talc (Mg3Si4O10(OH)2) in P-1; r²SCAN and r²SCAN+rVV10; highest LO frequency of the IR-active modes: 3823 cm⁻¹
rhombohedral LiCa3SbO6 in R-3c; DFT-r2SCAN; highest LO frequency of the IR-active modes: 728 cm⁻¹
GaSbS3 in Pnma; r²SCAN and r²SCAN+rVV10; highest LO frequency of the IR-active modes: 411 cm⁻¹
K5La4Si4O16F in I-4; DFT-r2SCAN; highest LO frequency of the IR-active modes: 982 cm⁻¹
lisitsynite (KSi2BO6); DFT-r2SCAN; highest LO frequency of the IR-active modes: 1175 cm⁻¹
orthorhombic ScSbTe3 in Pnma; r²SCAN and r²SCAN+rVV10; highest LO frequency of the IR-active modes: 258 cm⁻¹
tetragonal Ba2LaCu2TaO8 in P4/mmm; r²SCAN and HSE06; highest LO frequency of the IR-active modes: 701 cm⁻¹
monoclinic LiLa2NbO6 in P2_1/c; DFT-r2SCAN; highest LO frequency of the IR-active modes: 671 cm⁻¹